Computed values

Calculations on rhombohedral Nb4W3 intermetallic (R-3m, no. 166) with r2SCAN yield a shear modulus G of 57 GPa and a Young's modulus (Y) of 159 GPa.
Calculations on tetragonal niobium silicide (Nb2Si) (I4/mcm, no. 140) with r2SCAN yield a shear modulus G of 107 GPa and a Young's modulus (Y) of 273 GPa.
Calculations on tetragonal tantalum gallium boride (Ta4GaB) (P4/mcc, no. 124) with r2SCAN yield a shear modulus G of 147 GPa and a Young's modulus (Y) of 361 GPa.
With r2SCAN+U, we obtain for monoclinic Li2Mn3Si3O10 (C2/c, no. 15) a shear modulus G of 45 GPa and a Young's modulus (Y) of 117 GPa.
Calculations on CoMn2O4 (I41/amd) with r2SCAN+U+rVV10 yield a shear modulus G of 59 GPa and a Young's modulus (Y) of 157 GPa.
With r2SCAN, we obtain for monoclinic ordered Sn0.5Ge0.5O2 (P21/c, no. 14) a shear modulus G of 118 GPa and a Young's modulus (Y) of 302 GPa.
With r2SCAN+U, we obtain for Cu6Mn9O20 (P-1) a shear modulus G of 57 GPa and a Young's modulus (Y) of 152 GPa.
With r2SCAN+rVV10, we obtain for cubic palladium selenide (Pd3Se4) (Fd-3m, no. 227) a shear modulus G of 16 GPa and a Young's modulus (Y) of 45 GPa.